fluorinated monoclinic HfO2(-111), with 18.3 F per nm², one impact of a neutral 25 eV Ar atom, incident along the normal, aimed at a point 0.1 Å from the highest atom, which is F, on a line that passes 0.08 Å from F 1.8 Å above the top and 0.69 Å from Hf at the top, slab at 0 K | r2SCAN molecular dynamics (remark: the total energy wasn't well conserved; one trajectory, not a mean) | max. recoil energy (target O atoms): 0.57 eV | max. recoil energy (target Hf atoms): 5.40 eV | max. recoil energy (target F atoms): 13.26 eV
rearranged form of amorphous SiO2 with F, one impact of a neutral 15 eV Ar atom, incident along the normal, on a line that passes 0.56 Å from F 1.4 Å below the top and 0.92 Å from Si 2.3 Å below the top, slab at 0 K | r2SCAN molecular dynamics (remark: the total energy wasn't well conserved; one trajectory, not a mean; a learned potential made the glass) | max. recoil energy (target O atoms): 3.38 eV | max. recoil energy (target Si atoms): 0.93 eV | max. recoil energy (target F atoms): 8.81 eV